| Formula | Space group | Case | Functional | EA [eV] |
|---|---|---|---|---|
| Cs2Sb | Pnma | (110) surface, 8.8 Å film | PBEsol | 1.5 |